DFT results

formula  case  method  remark  result
bare (001) surface of monoclinic HfO2  Al atom (in C4H10Al; bonded to 2 C, and to 2 O of the surface) of reacted AlEt3 (split into C4H10Al (on Hf and O) and C2H5 (on Hf)), 0.95 nm⁻² coverage  r2SCAN ΔSCF on r2SCAN+rVV10 geometries  not checked against measurements; the surface is metastable, as it has a lower form; other products may be lower  Al 2p3/2 core-electron binding energy shift (ΔCEBE) from Al attached to 3 C in gaseous Al(C2H5)3 -0.37 eV; initial-state part of the Al 2p3/2 shift (relative to Al bonded to 3 C in gaseous AlEt3) 0.87 eV; final-state (screening) part of the Al 2p3/2 shift (relative to Al bonded to 3 C in gaseous AlEt3) -1.24 eV
hydroxylated (1-102) surface of α-Al2O3 at OH coverages of 4.1 nm⁻² (terminal) and 4.1 nm⁻² (bridging)  band of the O-H stretch of hydrogen-bonded OH bonded to three Al (the higher in wavenumber of 2 such; one mode per cell) at the reacting site after the step O-H* + HfCl4 → O-HfCl3* + HCl, A_cell = 1.2 nm²  PBEsol  the product may have lower forms  mean length of the bonds involved in the stretch 1.067 angstrom